low-density a-InGaZnO4 (ρ = 4.75 g/cm³), O atom (bonded to 3 In and 1 Ga; 3.05 Å from the defect) at interstitial H (charge -1; as a hydroxyl; nearest metals Ga at 2.4 Å, Zn at 2.5 Å, In at 2.5 Å, Zn at 3.0 Å and In at 3.0 Å) / LAK on r2SCAN geometries (remark: such values missed their lab check; a learned potential made the glass; it may ionize in a larger cell; metals trap two of the electrons, and in HSE06 such forms are almost never as stable as charge +1) / quadrupole coupling C_Q of ¹⁷O -2.88 MHz